* Nb3Zn (Pm-3n), Hg substituting for Zn, 1 in 8: SOGGA substitution energy 0.1 eV
* ilmenite ZnSnO3, C(Zn), 1-in-8 replacement: PET-OMAD-S (machine-learned potential) substitution energy 4.6 eV